First-principles data

r2SCAN+rVV10 run on rhombohedral Bi₃SbTe₆ (R3̄m), Oᵢ, ordered alloy finished: d_NN(O–Sb) at q = 0 = 2.00 angstrom, d_NN(O–Sb) at q = -2 = 2.07 angstrom